DFT results

Task: estimate the HSE result for InAu2Sb (P-1) (remark: doubtful: it includes the strain energy of another functional's geometry).
Answer: ΔHf -0.10 eV atom⁻¹

Task: estimate the DFT-LDA result for NaBiPb2O6 (C2/m) (remark: doubtful: it includes the strain energy of another functional's geometry).
Answer: ΔHf -1.27 eV atom⁻¹

Q: What does GGA-PBEsol give for Bi3CuSiSe7 (P63)?
A: The ΔHf is -0.33 eV atom⁻¹.

Q: What does PET-OMat-S (machine-learned potential) give for HfPtVS6 (P312) (remark: doubtful: it includes the strain energy of another functional's geometry)?
A: The ΔHf is -0.83 eV atom⁻¹.